Simulation summary

## rearranged bare monoclinic HfO2(001) after replacement of 2.8 O/nm² with 2 Cl each, 1.05 nm² surface cell
RPBE//r2SCAN+rVV10 results
remark: a rebuilt layer, which a real surface needn't reach
E_vac(modified) − E_vac(unmodified), each relative to the potential deep in the slab: 0.17 eV

## the reaction cyclo[C(CHCH)CHCHCHCHCH]* → cyclo[C(CHCH)CCHCHCHCH]* + H* on Mo(321)
harmonic transition-state theory on r2SCAN+rVV10//rev-vdW-DF2 results
remark: the same calculation in rev-vdW-DF2 missed its lab check on barriers
200 °C forward rate constant, log10(k/s⁻¹): 5.6
300 °C forward rate constant, log10(k/s⁻¹): 6.9
400 °C forward rate constant, log10(k/s⁻¹): 7.8
lg(k_rev/s⁻¹) at 300 °C, site-normalised, unit coverages: 3.7

## gaseous Nb(NMe2)⁻, quartet, anion of: (dimethylamido)niobium
ωB97X-D3(BJ) results
niobium–nitrogen distance: 2.000 angstrom

## NH3 adsorbed on bare α-quartz SiO2(0001), closed by siloxane bridges, coverage 0.70 per nm², intact
r2SCAN+rVV10 results
Bader charge on the adsorbate (net, positive for electron loss): 0.03 e
vacuum-level change caused by the adsorbate: -0.50 eV

## zircon (ZrSiO4), P replacing Si, ground-state configuration in each charge state
HSE06 results
remark: not checked against measurements
change in defect formation energy at -1.5% volumetric strain under hydrostatic deformation, charge state +1, Fermi level at the VBM: -34 meV
change in defect formation energy at +1.5% volumetric strain under hydrostatic deformation, charge state +1, Fermi level at the VBM: 32 meV
change in defect formation energy at -2% biaxial strain in the (001) plane for charge state +1, with the Fermi level at the VBM: -1 meV
change in defect formation energy at +2% biaxial strain in the (001) plane for charge state +1, with the Fermi level at the VBM: -20 meV
E_form(ε = -1%) − E_form(ε = 0), uniaxial σ ∥ [100], q = +1, EF = EV, lowest-energy orientation: 2 meV
E_form(ε = +1%) − E_form(ε = 0), uniaxial σ ∥ [100], q = +1, EF = EV, lowest-energy orientation: -4 meV

## m-ZrO2(-111) hydroxylated with 4.5 bridging OH nm⁻², (cyclopentadienyl)tris(dimethylamido)hafnium adsorbed, 1.33 nm² supercell
r2SCAN+rVV10 results
remark: a lower, reacted state exists; includes a rearrangement of the surface
adsorption-induced dipole moment per cell, positive if its positive end points away from the surface: 0.19 e Å
adsorption-energy ZPE correction: 0.16 eV
molar entropy of adsorption (harmonic) at 250 °C and 1 bar: -287 J/(mol K)

## the gas-phase reaction Ga(OtBu)3 + H2S → Ga(OtBu)2(SH) + tBuOH
PBE0-D3(BJ) results
remark: not checked against measurements; the reactants first form a complex; the barrier from the reactants' complex may be much higher
Δ‡H (one step, 298 K, from separated reactants): -32.7 kJ mol⁻¹
activation entropy at 298 K and 1 bar for a single step, relative to separated reactants: -154 J/(mol K)

## the reaction Ti(HN(CH3)2)(N(CH3)2)N* → Ti(N(CH3)2)N* + HN(CH3)2* on N/Ti-terminated TiN(100)
harmonic transition-state theory on rev-vdW-DF2 results
remark: this method missed its lab check on barriers
200 °C forward rate constant, log10(k/s⁻¹): 1.9
300 °C forward rate constant, log10(k/s⁻¹): 3.8
400 °C forward rate constant, log10(k/s⁻¹): 5.2
lg(k_rev/s⁻¹) at 300 °C, site-normalised, unit coverages: 8.9

## gas-phase reaction Y(hfac)3 → Y(hfac)2 + hfac, hfac: hexafluoroacetylacetonato
a collision-limit estimate on PBE0-D3(BJ) results
remark: not checked against measurements
upper-limit estimate of log10(k∞ / s⁻¹) at T = 200 °C: -29.6
upper-limit estimate of log10(k∞ / s⁻¹) at T = 300 °C: -20.7
upper-limit estimate of log10(k∞ / s⁻¹) at T = 400 °C: -14.4

## tetragonal GeO2, P replacing O
DD-RSH-CAM results
remark: this method missed its lab check on levels
zero-phonon transition energy for hole capture by the q = -1 defect: 4.50 eV
dFC (hole capture, initial charge state -1): 1.04 eV
mean phonon energy ħω for hole capture at q = -1: 67 meV
lower bound on the HR factor for hole capture at charge -1: 15.6
classical activation barrier to radiationless hole capture at a centre of charge -1: 2.85 eV
photoluminescence peak energy for radiative recombination of a valence-band hole with the defect in charge state -1: 3.45 eV

## the gas-phase dissociative electron attachment e⁻ + Mo(O)H → MoO + H⁻
CCSD(T)//ωB97X-D3(BJ) results
remark: not checked against measurements; some of this molecule's thresholds have a large triples correction
0 K thermochemical threshold energy: 2.25 eV

## Mo2RuB2 (Pnnm, #58), structure optimized with r2SCAN, axes chosen so that b > a > c
PBEsol results
G/A (ballistic) across (111): 0.691 ×10¹⁵ S/m²

## Si2ON2 (Cmc21), As on O's site
DD-RSH-CAM results
remark: a further charge may be stable; this method missed its lab check
highest stable defect charge state: 3 e
lowest value of q among the stable charge states: -1 e

## Si(100)-(2×1) with 0.5 ML OH and 0.5 ML H (one of each on every dimer, OH all on one side of the row), band of the bend of OH bonded to Si (mixed with the motion of the slab's own bonds; 2 modes per cell) at the reacting site before the step O-H* + Hf(NEtMe)4 → O-Hf(NEtMe)3* + HNEtMe, cell area 1.2 nm²
r2SCAN+rVV10 results
fraction of the band's vibrational character from the assigned motion: 74 %

## gas-phase dissociative ionization e⁻ + SeCl(NEtMe) → SeCl⁺ + NEtMe + 2 e⁻
CCSD(T)//ωB97X-D3(BJ) results
remark: not checked against measurements
0 K thermochemical threshold energy: 11.72 eV

## [Co(NO3)(H2O)5]²⁺ in aqueous solution, octahedral, singlet, ligand bound by 1 O; ligand, in any protonation state: nitrate
B3LYP-D4/C-PCM with 12 explicit outer waters results
average distance between Co and the ligand's coordinating O: 1.931 angstrom
average Co–OH₂ bond length: 1.915 angstrom
number of solute–outer water hydrogen bonds with the solute as donor: 9
number of solute–outer water hydrogen bonds with the solute as acceptor: 1